Relaxed structures from a DFT study of these cases:
- the reaction Hf(Me2amd)* + F* + H(Me2amd)(g) → Hf(Me2amd)2* + HF(g) (Me2amd = N,N'-dimethylacetamidinate) at a top Hf atom (originally bonded to 6 F) on amorphous HfF4
- the reaction Hf(Me2amd)2* + 2 F* → Hf vacancy + HfF2(Me2amd)2(g) (Me2amd = N,N'-dimethylacetamidinate) at a top Hf atom (originally bonded to 6 F) on amorphous HfF4
- the reaction Hf* + 4 F* → Hf vacancy + HfF4(g) at a top Hf atom (originally bonded to 6 F) on amorphous HfF4
- the reaction Hf* + 4 F* + 2 H(Me2amd)(g) → Hf vacancy + HfF2(Me2amd)2(g) + 2 HF(g) (Me2amd = N,N'-dimethylacetamidinate) at a top Hf atom (originally bonded to 6 F) on amorphous HfF4
- a top Hf atom (originally bonded to 6 F) carrying 1 Me2amd (the surface has 1 F fewer; Me2amd = N,N'-dimethylacetamidinate) on amorphous HfF4
- a top Hf atom (originally bonded to 6 F) carrying 2 Me2amd (the surface has 2 F fewer; Me2amd = N,N'-dimethylacetamidinate) on amorphous HfF4

They can include metastable forms and reference structures, such as a clean host or a free molecule. Learned potentials proposed many of the starting structures, and made any amorphous part.

A slab (C8F82H18Hf21N4), relaxed in r2SCAN+rVV10 with the first 41 atoms held:
133
Lattice="11.8 0 0 0 11.8 0 0 0 30" pbc="T T F"
F 5.717 9.584 6
F 1.492 7.548 6.907
F 9.397 2.659 7.144
F 1.214 11.111 7.293
F 5.964 4.958 7.647
F 2.848 3.16 7.697
F 9.274 11.02 7.718
F 5.382 11.571 7.737
F 3.58 6.214 7.822
F 3.494 8.928 7.803
Hf 5.394 9.531 7.841
F 5.854 7.575 8.051
F 11.416 1.073 8.326
F 5.754 2.096 8.572
F 0.294 3.442 8.555
F 7.288 9.639 8.612
F 8.407 6.707 8.658
Hf 2.073 7.484 8.687
Hf 10.201 2.698 8.822
F 10.072 4.825 8.817
F 11.653 7.276 8.796
F 3.118 0.094 8.944
F 1.584 5.478 9.087
Hf 5.205 5.897 9.073
Hf 1.021 11.507 9.11
F 1.482 9.423 9.271
Hf 2.189 3.504 9.42
Hf 8.826 10.73 9.517
Hf 5.036 0.693 9.615
F 9.318 0.978 9.594
F 9.474 8.8 9.646
Hf 9.971 6.732 9.745
F 4.931 10.3 9.732
F 11.016 10.793 9.744
F 8.427 3.249 9.844
F 3.878 7.447 9.807
F 1.375 1.622 9.867
F 7.02 11.754 9.894
F 3.743 4.77 10.005
F 3.712 2.307 10.123
F 6.196 4.356 10.172
F 6.223 6.828 10.605
F 1.627 7.364 10.849
F 10.846 2.761 10.873
F 10.896 5.31 10.964
F 6.007 1.913 11.129
F 1.751 11.207 11.116
F 1.29 3.784 11.303
F 8.663 6.568 11.309
F 11.028 7.714 11.339
F 4.197 0.209 11.463
Hf 7.316 3.392 11.552
F 7.446 8.893 11.571
F 9.01 11.043 11.592
F 8.372 1.642 12.009
F 11.272 0.408 12.089
F 9.112 4.065 12.197
Hf 11.308 4.013 12.471
F 6.868 5.123 12.503
Hf 7.087 7.26 12.522
F 2.351 9.234 12.455
F 0.662 5.712 12.735
Hf 0.829 7.783 12.654
F 2.351 1.435 12.809
F 11.596 9.571 12.81
Hf 2.923 11.161 12.771
F 5.103 6.928 12.944
F 4.683 10.079 12.884
Hf 9.666 0.503 13.094
F 4.001 4.328 13.303
F 10.461 2.4 13.445
F 6.582 2.757 13.444
F 2.517 6.88 13.542
F 1.056 3.357 13.766
F 4.422 1.126 13.856
F 8.5 6.988 13.886
F 11.068 7.319 13.898
F 1.246 11.274 13.906
F 6.644 8.692 14.009
F 9.54 10.458 14.005
F 10.475 4.932 14.07
F 6.569 11.361 14.073
Hf 2.988 2.755 14.252
F 8.294 1.195 14.592
F 1.138 8.729 14.635
Hf 4.042 6.104 14.673
F 10.894 0.371 14.786
F 3.383 10.65 14.78
F 4.211 8.204 14.926
Hf 5.303 9.903 14.938
Hf 11.506 10.178 14.87
Hf 6.27 1.417 15.018
H 8.593 3.548 15.004
F 5.877 5.675 14.995
F 2.74 4.535 15.293
F 4.812 2.857 15.41
Hf 10.256 6.494 15.639
F 2.343 1.789 15.731
H 7.017 3.895 15.751
F 10.417 8.756 15.757
H 10.665 2.99 15.852
C 8.104 3.933 15.897
F 5.233 11.718 16.001
N 8.529 5.277 16.092
F 3.778 6.398 16.544
F 0.403 10.713 16.543
N 11.304 4.826 16.579
F 6.044 9.287 16.575
H 0.42 2.922 16.656
H 8.365 3.286 16.735
C 11.233 3.389 16.689
F 6.866 1.635 16.791
N 0.253 6.854 16.879
C 8.09 6.069 17.055
H 1.848 8.227 17.073
C 0.391 5.573 17.219
N 8.886 7.138 17.16
H 8.483 9.172 17.458
H 10.737 3.07 17.613
C 0.949 7.898 17.602
H 6.447 4.85 17.682
H 6.142 6.59 17.713
H 0.301 8.763 17.72
C 6.891 5.817 17.902
C 8.643 8.259 18.034
H 1.545 3.99 18.07
H 2.323 5.586 18.119
C 1.377 5.056 18.21
H 1.247 7.568 18.6
H 7.761 8.107 18.655
H 9.506 8.421 18.686
H 7.156 5.861 18.96
H 0.991 5.205 19.223

A slab (C8F82H18Hf21N4), relaxed in r2SCAN+rVV10 with the first 41 atoms held:
133
Lattice="11.8 0 0 0 11.8 0 0 0 30" pbc="T T F"
F 5.717 9.584 6
F 1.492 7.548 6.907
F 9.397 2.659 7.144
F 1.214 11.111 7.293
F 5.964 4.958 7.647
F 2.848 3.16 7.697
F 9.274 11.02 7.718
F 5.382 11.571 7.737
F 3.58 6.214 7.822
F 3.494 8.928 7.803
Hf 5.394 9.531 7.841
F 5.854 7.575 8.051
F 11.416 1.073 8.326
F 5.754 2.096 8.572
F 0.294 3.442 8.555
F 7.288 9.639 8.612
F 8.407 6.707 8.658
Hf 2.073 7.484 8.687
Hf 10.201 2.698 8.822
F 10.072 4.825 8.817
F 11.653 7.276 8.796
F 3.118 0.094 8.944
F 1.584 5.478 9.087
Hf 5.205 5.897 9.073
Hf 1.021 11.507 9.11
F 1.482 9.423 9.271
Hf 2.189 3.504 9.42
Hf 8.826 10.73 9.517
Hf 5.036 0.693 9.615
F 9.318 0.978 9.594
F 9.474 8.8 9.646
Hf 9.971 6.732 9.745
F 4.931 10.3 9.732
F 11.016 10.793 9.744
F 8.427 3.249 9.844
F 3.878 7.447 9.807
F 1.375 1.622 9.867
F 7.02 11.754 9.894
F 3.743 4.77 10.005
F 3.712 2.307 10.123
F 6.196 4.356 10.172
F 6.257 6.816 10.577
F 10.845 2.77 10.872
F 1.635 7.37 10.851
F 10.9 5.314 10.964
F 6.006 1.906 11.128
F 1.753 11.222 11.123
F 1.297 3.787 11.307
F 8.664 6.57 11.318
F 11.037 7.725 11.336
F 4.198 0.22 11.471
Hf 7.318 3.38 11.532
F 7.44 8.861 11.627
F 9.013 11.038 11.597
F 8.377 1.636 12.006
F 11.273 0.413 12.09
F 9.104 4.07 12.199
Hf 11.309 4.024 12.473
F 6.833 5.106 12.458
F 2.357 9.251 12.457
Hf 7.065 7.228 12.571
Hf 0.83 7.802 12.647
F 0.67 5.728 12.728
F 4.986 7.059 12.736
F 2.373 1.461 12.826
F 11.602 9.593 12.809
Hf 2.923 11.178 12.78
F 4.676 10.102 12.904
Hf 9.669 0.503 13.097
F 4.14 4.356 13.27
F 10.461 2.406 13.441
F 6.587 2.744 13.433
F 2.514 6.901 13.564
F 1.062 3.368 13.761
F 4.436 1.171 13.888
F 8.538 7.001 13.883
F 11.086 7.348 13.902
F 1.253 11.294 13.923
F 6.627 8.716 14.023
F 9.548 10.456 14.022
F 10.498 4.949 14.074
F 6.562 11.386 14.08
Hf 3.011 2.816 14.24
H 7.955 4.375 14.437
Hf 4.151 6.162 14.509
F 8.3 1.198 14.6
F 6.115 6.139 14.621
F 1.154 8.762 14.631
F 10.898 0.379 14.787
F 3.406 10.711 14.805
F 4.184 8.237 14.918
Hf 11.51 10.186 14.877
Hf 6.281 1.451 15.032
Hf 5.311 9.931 14.952
F 2.758 4.646 15.156
F 4.838 2.938 15.394
C 7.952 4.211 15.51
F 2.372 1.901 15.748
H 8.478 3.277 15.717
Hf 10.362 6.495 15.676
H 10.702 2.976 15.835
H 6.917 4.133 15.846
F 10.466 8.745 15.803
F 5.294 11.753 16.046
N 8.63 5.292 16.133
F 4.18 6.218 16.417
N 11.378 4.796 16.569
F 6.024 9.295 16.596
F 0.393 10.727 16.558
C 11.155 3.383 16.739
F 6.887 1.812 16.779
N 0.469 6.778 16.754
H 0.282 2.832 16.908
H 2.229 7.946 16.926
C 0.549 5.496 17.126
C 8.216 6.075 17.104
N 9.142 7.02 17.35
C 1.268 7.785 17.424
H 0.739 8.734 17.431
H 10.474 3.18 17.574
H 6.343 5.121 17.556
H 6.333 6.887 17.629
C 6.926 5.994 17.836
H 1.711 3.886 17.916
H 2.525 5.463 17.927
H 8.041 8.692 18.037
C 1.572 4.955 18.065
C 8.921 8.092 18.292
H 9.791 8.746 18.288
H 1.469 7.515 18.464
H 7.119 5.969 18.91
H 1.242 5.111 19.096
H 8.794 7.713 19.312

A slab (C8F82H18Hf21N4), relaxed in r2SCAN+rVV10 with the first 41 atoms held:
133
Lattice="11.8 0 0 0 11.8 0 0 0 30" pbc="T T F"
F 5.717 9.584 6
F 1.492 7.548 6.907
F 9.397 2.659 7.144
F 1.214 11.111 7.293
F 5.964 4.958 7.647
F 2.848 3.16 7.697
F 9.274 11.02 7.718
F 5.382 11.571 7.737
F 3.58 6.214 7.822
F 3.494 8.928 7.803
Hf 5.394 9.531 7.841
F 5.854 7.575 8.051
F 11.416 1.073 8.326
F 5.754 2.096 8.572
F 0.294 3.442 8.555
F 7.288 9.639 8.612
F 8.407 6.707 8.658
Hf 2.073 7.484 8.687
Hf 10.201 2.698 8.822
F 10.072 4.825 8.817
F 11.653 7.276 8.796
F 3.118 0.094 8.944
F 1.584 5.478 9.087
Hf 5.205 5.897 9.073
Hf 1.021 11.507 9.11
F 1.482 9.423 9.271
Hf 2.189 3.504 9.42
Hf 8.826 10.73 9.517
Hf 5.036 0.693 9.615
F 9.318 0.978 9.594
F 9.474 8.8 9.646
Hf 9.971 6.732 9.745
F 4.931 10.3 9.732
F 11.016 10.793 9.744
F 8.427 3.249 9.844
F 3.878 7.447 9.807
F 1.375 1.622 9.867
F 7.02 11.754 9.894
F 3.743 4.77 10.005
F 3.712 2.307 10.123
F 6.196 4.356 10.172
F 6.153 6.854 10.618
F 10.854 2.735 10.847
F 1.577 7.441 10.817
F 10.924 5.33 10.952
F 1.746 11.187 11.124
F 6.021 1.937 11.162
F 8.625 6.551 11.228
F 1.343 3.728 11.305
F 7.464 8.957 11.405
F 4.168 0.207 11.496
F 10.954 7.721 11.486
Hf 7.348 3.428 11.554
F 9.039 11.046 11.618
F 8.38 1.65 12.042
F 11.332 0.223 12.209
F 9.145 4.076 12.181
Hf 7.113 7.355 12.442
Hf 11.347 4.014 12.475
F 6.894 5.185 12.459
F 0.786 5.69 12.615
Hf 0.803 7.691 12.671
F 2.137 9.283 12.654
Hf 2.867 11.177 12.805
F 4.555 10.013 12.89
F 2.364 1.386 12.975
Hf 9.687 0.512 13.125
F 5.265 6.868 13.231
F 2.698 7.012 13.254
F 10.537 2.366 13.371
F 3.994 4.498 13.399
F 11.555 9.258 13.416
F 6.717 2.94 13.509
F 8.511 7.105 13.692
F 4.57 1.43 13.812
F 1.17 3.416 13.786
F 6.687 8.893 13.858
F 6.518 11.542 13.946
F 10.669 4.903 14.013
F 1.239 11.222 14.086
F 9.569 10.559 14.201
Hf 3.062 2.827 14.342
F 8.353 1.236 14.622
F 0.417 7.127 14.588
Hf 3.901 6.236 14.712
F 10.921 0.552 14.85
F 3.562 10.977 14.801
Hf 5.422 10.051 14.904
Hf 6.364 1.622 15.037
F 4.308 8.349 15.031
Hf 11.48 10.416 15.235
F 2.839 4.574 15.441
F 4.858 2.987 15.503
H 8.929 5.395 15.58
F 2.399 1.83 15.795
F 5.414 5.887 15.792
F 1.268 9.256 15.761
F 10.643 8.745 15.947
F 2.551 6.926 16.016
F 5.507 0.094 16.076
H 8.757 7.033 16.188
C 9.103 6.035 16.448
F 6.268 9.461 16.489
F 7.102 2.289 16.637
H 11.234 3.03 16.619
Hf 0.493 7.402 16.748
N 10.506 6.104 16.793
F 11.547 11.073 17.023
H 9.638 3.6 17.134
C 11.206 5.067 17.196
C 10.704 3.67 17.331
H 8.502 5.671 17.287
N 0.686 5.413 17.449
H 1.674 3.544 17.575
H 3.87 8.091 17.793
H 3.272 9.752 17.869
C 1.62 4.513 18.078
H 2.613 4.959 18.053
H 10.918 3.28 18.328
N 1.861 8.225 18.291
C 3.203 8.759 18.333
H 9.422 8.249 18.454
N 11.485 8.273 18.54
H 10.093 9.836 18.848
C 0.848 8.803 18.923
C 10.21 8.758 19.006
H 1.36 4.341 19.129
H 0.647 10.858 19.35
H 3.581 8.838 19.357
C 0.952 9.948 19.872
H 10.063 8.547 20.071
H 1.965 10.079 20.243
H 0.27 9.808 20.711

A slab (C8F82H18Hf21N4), relaxed in r2SCAN+rVV10 with the first 41 atoms held:
133
Lattice="11.8 0 0 0 11.8 0 0 0 30" pbc="T T F"
F 5.717 9.584 6
F 1.492 7.548 6.907
F 9.397 2.659 7.144
F 1.214 11.111 7.293
F 5.964 4.958 7.647
F 2.848 3.16 7.697
F 9.274 11.02 7.718
F 5.382 11.571 7.737
F 3.58 6.214 7.822
F 3.494 8.928 7.803
Hf 5.394 9.531 7.841
F 5.854 7.575 8.051
F 11.416 1.073 8.326
F 5.754 2.096 8.572
F 0.294 3.442 8.555
F 7.288 9.639 8.612
F 8.407 6.707 8.658
Hf 2.073 7.484 8.687
Hf 10.201 2.698 8.822
F 10.072 4.825 8.817
F 11.653 7.276 8.796
F 3.118 0.094 8.944
F 1.584 5.478 9.087
Hf 5.205 5.897 9.073
Hf 1.021 11.507 9.11
F 1.482 9.423 9.271
Hf 2.189 3.504 9.42
Hf 8.826 10.73 9.517
Hf 5.036 0.693 9.615
F 9.318 0.978 9.594
F 9.474 8.8 9.646
Hf 9.971 6.732 9.745
F 4.931 10.3 9.732
F 11.016 10.793 9.744
F 8.427 3.249 9.844
F 3.878 7.447 9.807
F 1.375 1.622 9.867
F 7.02 11.754 9.894
F 3.743 4.77 10.005
F 3.712 2.307 10.123
F 6.196 4.356 10.172
F 6.262 6.837 10.58
F 10.84 2.737 10.879
F 1.614 7.361 10.857
F 10.881 5.289 10.973
F 1.685 11.195 11.109
F 6.004 1.921 11.172
F 1.293 3.758 11.287
F 8.663 6.61 11.323
F 11.019 7.678 11.354
F 4.136 0.195 11.456
Hf 7.337 3.401 11.529
F 9.007 11.057 11.578
F 7.437 8.89 11.729
F 8.374 1.642 12.021
F 11.274 0.351 12.123
F 9.132 4.064 12.231
F 6.865 5.151 12.402
Hf 11.319 3.99 12.477
F 2.275 9.213 12.475
Hf 7.08 7.227 12.616
F 0.701 5.67 12.7
F 5.011 7.154 12.719
Hf 0.799 7.732 12.677
Hf 2.839 11.133 12.756
F 2.38 1.371 12.912
F 11.485 9.473 12.858
F 4.611 10.083 12.892
Hf 9.661 0.504 13.107
F 4.205 4.44 13.164
F 10.526 2.357 13.458
F 6.761 2.938 13.485
F 2.529 6.908 13.542
F 4.61 1.423 13.721
F 1.137 3.349 13.699
F 8.595 6.878 13.902
F 1.181 11.142 13.942
F 11.129 7.166 13.974
F 9.427 10.485 13.986
F 6.568 11.463 14.043
Hf 3.113 2.883 14.154
F 10.577 4.801 14.173
F 6.654 8.744 14.167
F 6.184 6.149 14.534
Hf 4.203 6.229 14.478
F 8.338 1.263 14.641
F 1.055 8.67 14.695
F 10.872 0.288 14.83
F 3.434 10.919 14.763
F 4.182 8.308 14.867
Hf 5.289 10.047 14.924
Hf 11.37 10.072 14.893
Hf 6.327 1.602 14.983
F 2.832 4.729 15.039
F 4.902 3.122 15.32
Hf 10.111 6.394 15.649
F 10.072 8.684 15.556
F 2.572 1.929 15.676
H 0.567 3.466 15.89
F 5.318 0.157 15.974
H 10.122 2.914 16.252
F 4.299 6.246 16.384
N 9.077 4.688 16.499
N 0.123 5.381 16.572
F 6.84 2.137 16.718
N 8.261 6.707 16.717
F 5.49 9.6 16.748
F 0.171 10.423 16.652
C 0.747 4.086 16.76
H 7.683 8.68 16.772
H 1.823 4.173 16.908
C 9.507 3.403 17.006
C 8.188 5.455 17.137
H 6.374 7.537 17.091
H 8.673 2.748 17.231
C 7.431 7.742 17.259
N 11.056 7.203 17.425
H 0.343 3.553 17.626
C 0.133 6.221 17.597
H 10.11 3.511 17.914
H 6.22 5.225 17.863
H 10.035 8.895 18.036
C 7.239 5.005 18.194
H 7.581 7.879 18.338
H 7.325 3.943 18.397
C 10.799 8.221 18.416
H 2.031 5.88 18.484
H 11.684 8.825 18.628
C 1 6.053 18.799
H 7.404 5.573 19.112
H 0.688 5.172 19.365
H 0.961 6.921 19.45
H 10.429 7.79 19.355
